(010) monoclinic Ga4BNP4 surface (Cm), 7.2 Å thick film by r2SCAN meta-GGA => surface energy σ 0.72 J m-2
(110) tetragonal Y2PdGa surface (P4/mmm), 4.9 Å thick film by N12 (remark: doubtful: it includes the strain energy of another functional's geometry) => surface energy σ 1.24 J m-2
(010) monoclinic MoAs2 surface (C2/m), 6.6 Å thick film by PET-OMat-S (machine-learned potential) => surface energy σ 1.30 J m-2
(010) orthorhombic Mo2Co3Si4 surface (Imm2), 11.6 Å thick film by MACE-MPA-0 (machine-learned potential) => surface energy σ 2.17 J m-2
MoFe4 (I4/m), (110) surface, 13.5 Å film by r2SCAN meta-GGA (remark: doubtful) => surface energy σ 2.79 J m-2
(100) monoclinic Sc4TiO4Se4 surface (C2/m), 6.6 Å thick film by vdW-DF-C09 (remark: doubtful: it includes the strain energy of another functional's geometry) => surface energy σ 1.11 J m-2
Ti6Bi2N (P-3m1), (0001) surface, 19.2 Å film by r2SCAN+rVV10+SOC => surface energy σ 1.75 J m-2
(100) tetragonal YbNi2Si2 surface (I4/mmm), 3.9 Å thick film by HSE06 hybrid DFT (remark: doubtful: it includes the strain energy of another functional's geometry) => surface energy σ 1.48 J m-2
(100) monoclinic PtCuAl4 surface (C2/m), 13.4 Å thick film by DFT (PBEsol) => surface energy σ 1.37 J m-2
(001) orthorhombic TiCoGa2 surface (Cmcm), 12.3 Å thick film by MACE-MPA-0 (machine-learned potential) => surface energy σ 1.71 J m-2
InAuNiSn (C2/m), (010) surface, 6.2 Å film by DFT (PBEsol) => surface energy σ 1.05 J m-2
(110) cubic MgLaZnIn surface (F-43m), 12.8 Å thick film by MS-B86bl (remark: doubtful: it includes the strain energy of another functional's geometry) => surface energy σ 0.78 J m-2
(0001) hexagonal CsMo3S3 surface (P6_3/m), 8.8 Å thick film by PET-MAD-S 1.6+D3(BJ) (machine-learned potential) => surface energy σ 1.12 J m-2
(100) orthorhombic Cu2GeS3 surface (Imm2), 9.4 Å thick film by r2SCAN+SOC (remark: doubtful: it includes the strain energy of another functional's geometry) => surface energy σ 0.40 J m-2
K2S2O5 (P21/m), (010) surface, 12.3 Å film by r2SCAN+rVV10 => surface energy σ 0.39 J m-2
(110) tetragonal Ba5AuAg4 surface (P4/mmm), 8.5 Å thick film by HSE06 hybrid DFT (remark: doubtful: it includes the strain energy of another functional's geometry) => surface energy σ 0.42 J m-2